Calculated properties

We ran DFT-HSE06 on Ba replacing Cs (Ba_{Cs}) in Cs2 H6 Pt1 [Fm3̄m] and found that its EA − E_VBM of the defect (HSE06) is 4.89 eV.
We ran the study of a defect in HSE06 (on r2SCAN+rVV10's structures) on Te replacing I (Te_{I}) in zinc-blende CuI and found that its EA − E_VBM of the defect (HSE06) is 0.66 eV and its HSE06 energy separation between the deepest defect level and the nearest band edge is 0.66 eV.
We ran the study of a defect in HSE06 (on r2SCAN+rVV10's structures) on interstitial H in TlLaTe2 [R-3m] and found that its EA − E_VBM of the defect (HSE06) is 0.11 eV and its HSE06 energy separation between the deepest defect level and the nearest band edge is 0.11 eV.
We ran the study of a defect in HSE06 (on r2SCAN+rVV10's structures) on P replacing S (P_{S}) in Al1 Na1 S2 [P6₃mc] and found that its EA − E_VBM of the defect (HSE06) is 0.37 eV and its HSE06 energy separation between the deepest defect level and the nearest band edge is 0.37 eV.
When F on O's site in HfOS [P213] is calculated with DFT-HSE06, the EA − E_VBM of the defect (HSE06) is 3.99 eV.
We ran the study of a defect in HSE06 (on r2SCAN+rVV10's structures) on the H interstitial (Hᵢ) in F2 Li11 O12 Ta3 [P1] and found that its EA − E_VBM of the defect (HSE06) is 4.56 eV, its HSE06 energy separation between the deepest defect level and the nearest band edge is 1.18 eV and its interstitial H donor level below the CBM (HSE06) is 1.18 eV.